Simulation summary

## In2NiTe4 (I-4), copper incorporated on the nickel sublattice, 1 in 5
HSE06 hybrid DFT results
D(E) averaged from about 0.4 eV below to about 0.4 eV above E_F: 0.337 states/eV per atom

## AgCsS3Te (P21/c)
MACE-MPA-0 (machine-learned potential) results
remark: without LO-TO splitting
highest-frequency Γ mode without LO–TO splitting: 352 1/cm

## TiW8 (1 1 0) surface (I4/mmm), 20.1 Å film
r2SCAN meta-GGA results
D(E) averaged from about 0.2 eV below to about 0.2 eV above E_F: 0.440 states/eV per atom

## 6H-perovskite Ba3CaO9Ru2, chlorine incorporated on the oxygen sublattice (next to 1 Ru), 1 in 18
GGA-PBEsol results
remark: not the ground state
substitution energy E_sub: 1.16 eV

## BaMg3Ga2 (C2/m), (110) surface, 8.8 Å film
HSE06 hybrid DFT results
remark: doubtful: it includes the strain energy of another functional's geometry
E_surf: 0.85 J/m2

## Ca2Au2PSb (P3m1), S substituting for Sb, 1 in 9
HSE06 hybrid DFT results
remark: doubtful
substitution energy E_sub: 0.06 eV

## AgCuS (Cmcm), Se substituting for S, 1 in 8
PET-MAD-S 1.6 (machine-learned potential) results
substitution energy E_sub: 0.24 eV

## CuRh (I41/amd), neutral copper-on-rhodium antisite, 32-atom cell, Cu-rich
HSE06 hybrid DFT results
remark: doubtful: it includes the strain energy of another functional's geometry
energy of formation: 0.09 eV

## Pb5Se2Sn2Te5 (Cm), gallium incorporated on the lead sublattice (site 5 of 5), 1 in 15
HSE06 hybrid DFT results
theoretical maximum bandgap in the neighbourhood of the Fermi energy: 0.452 eV
theoretical ε(lowest unoccupied) − ε(highest occupied): 0.000 eV

## Sc2W2C3 (C2/m)
DFT-LDA results
D(E) averaged from about 0.2 eV below to about 0.2 eV above E_F: 0.336 states/eV per atom

## Ir2Rh, (001) surface slab, about 11 Å thick
rev-vdW-DF2 results
D(E) averaged from about 0.2 eV below to about 0.2 eV above E_F: 1.106 states/eV per atom

## La2InGaO6 (P21/c)
SevenNet-l3i5 (machine-learned potential) results
formation energy from the elements: -2.59 eV atom⁻¹

## C4Ti3W (1 0 0) surface (I4/mmm), 6.4 Å film
r2SCAN meta-GGA results
average nearest-neighbor distance ⟨d_NN⟩: 2.104 angstrom
slab thickness d between the centres of the outermost atoms: 4.397 angstrom
separation of the closest pair of atoms: 1.977 angstrom

## MoNb2 (0 0 1) surface (I4/mmm), 4.9 Å film
WC results
remark: doubtful: it includes the strain energy of another functional's geometry
E_surf: 2.67 J/m2

## BiSb2GaTe6 (Cm), sheet, 2 layers
HSE06+D3 results
ionization potential: 5.10 eV

## Pt3Ta4Ti (Cmmm)
MACE-MPA-0 (machine-learned potential) results
remark: doubtful: it relaxed to a cell whose proportions differ from the given one's by over 8%
atomic volume: 16.6 Å3/atom

## GeS3Sc4, (100) surface slab, about 8 Å thick
HSE06 hybrid DFT results
theoretical E_gap: 0.00 eV

## BaNbO6Rh (P312)
r2SCAN meta-GGA results
cell length a: 5.285 angstrom
c-axis length: 5.720 angstrom
ρ: 5.151 g/cm^3
average nearest-neighbor distance ⟨d_NN⟩: 2.042 angstrom
separation of the closest pair of atoms: 1.956 angstrom

## Br4NbOTl (C2), free-standing 2D crystal, 2 layers
r2SCAN meta-GGA results
ionization potential: 6.85 eV

## Ta5W3 (P4/mmm), neutral tungsten-on-tantalum antisite (site 2 of 3), 32-atom cell, Ta-rich
HSE06 hybrid DFT results
remark: doubtful: it includes the strain energy of another functional's geometry
energy of formation: 0.13 eV

## Pd3AuSn2Sb6 (R-3), neutral Pd interstitial, 24-atom cell
MS0 results
D(E) averaged from about 0.4 eV below to about 0.4 eV above E_F: 0.404 states/eV per atom

## LaSi3Sr (Cmcm)
r2SCAN meta-GGA results
cell length a: 4.610 angstrom
length of lattice vector b: 25.56 angstrom
c-axis length: 4.048 angstrom

## Sc2Ge3S3Te3 (R3m)
vdW-DF2 results
D(E) averaged from about 0.4 eV below to about 0.4 eV above E_F: 0.351 states/eV per atom

## BaIn2Ir4Sn4 (I-42m)
r2SCAN+D3(BJ) results
atomic volume: 21.9 Å3/atom